Calculated properties

hydroxylated α-cristobalite SiO₂(101) surface with a single-silanol density of 4.9 OH/nm², etch step (*O)3SiF + HF(g) + HF(g) → (*O)2SiF2 + *OH + HF(g) (HF breaking the Si-O back bond, with a second HF as the proton's relay), 1.63 nm² surface cell; transition-state theory on r²SCAN+rVV10 (remark: this method missed its lab check on barriers); log10(k/s⁻¹) from the adsorbed state at 25 °C -10.9; log10(k/s⁻¹) from the adsorbed state at 250 °C -1.1; log10(k/s⁻¹) from the adsorbed state at 600 °C 4.1
clean (1-102) face of α-phase Al₂O₃, etch step *OH + *OH → *O + H2O(g) (H2O forming from OH and a neighbouring OH; once the site has reacted with 2 HBr), 1.22 nm² surface cell; transition-state theory on rev-vdW-DF2//r²SCAN+rVV10 (remark: not checked against measurements; the initial surface may have a lower form; the products lie above the transition state); common logarithm of the barrier-crossing rate coefficient in s⁻¹ at 25 °C -8.8; common logarithm of the barrier-crossing rate coefficient in s⁻¹ at 250 °C 0.8; common logarithm of the barrier-crossing rate coefficient in s⁻¹ at 600 °C 5.9
β-Si3N4(0001) with 6.0 NH2 and 6.0 NH per nm², reaction N-H* + SiHCl3 → N-SiHCl2* + HCl (first ligand exchange), 1.50 nm² cell; transition-state theory on r²SCAN+rVV10 (remark: this method missed its lab check on barriers; a lower path may exist); log10(k/s⁻¹) from the adsorbed state at 300 °C 9.4; log10(k/s⁻¹) from the adsorbed state at 400 °C 9.8
otherwise clean Ge(001)-(2×1) surface, reaction BCl2* → BCl* + Cl* (decomposition of an adsorbed fragment; the group's Cl moves to a surface Ge atom that is three or more bonds from its site, and its B atom bonds to a surface Ge atom that is bonded to its site) at neighbouring atoms of two dimers in one row (Ge-BCl2 and Ge-Cl), 2.56 nm² surface cell; transition-state theory on RPBE//r²SCAN+rVV10 (remark: r2SCAN+rVV10 missed its lab check on barriers); lg(k/s⁻¹) at 300 °C 3.0; lg(k/s⁻¹) at 400 °C 4.4; lg(k/s⁻¹) at 500 °C 5.4
otherwise H-terminated Si(001)-(2×1), reaction CH3* + H* → CH4(g) (recombinative desorption) at facing atoms of two dimer rows (Si-CH3 and Si-H), 2.36 nm² supercell; transition-state theory on r²SCAN+rVV10 (remark: this method missed its lab check on barriers); log₁₀[k(400 °C)/s⁻¹] for the barrier-crossing step -8.6; log₁₀[k(600 °C)/s⁻¹] for the barrier-crossing step -3.7; log₁₀[k(800 °C)/s⁻¹] for the barrier-crossing step -0.6; log₁₀[k(1000 °C)/s⁻¹] for the barrier-crossing step 1.5
Si0.5Ge0.5(100)-(2×1), with one Cl on each dimer atom, etch step (*Ge)2SiCl2 → the surface without it + SiCl2(g) (SiCl2 leaving; once the site has reacted with 1 HCl), at the Si that starts bonded to Cl at 2.05, Cl at 2.07, Ge at 2.40 and Ge at 2.41 Å, whose 2.41 Å bond breaks, whose 2.40 Å bond breaks, 1.22 nm² cell; transition-state theory on HSE06-D3(BJ)//r²SCAN+rVV10 (remark: r2SCAN+rVV10 missed its lab check on barriers; includes the strain of a crowded layer; one random arrangement of the alloy; the products lie above the transition state; the saddle may be that of another motion); common logarithm of the barrier-crossing rate coefficient in s⁻¹ at 25 °C -18.7; common logarithm of the barrier-crossing rate coefficient in s⁻¹ at 250 °C -4.7; common logarithm of the barrier-crossing rate coefficient in s⁻¹ at 600 °C 2.8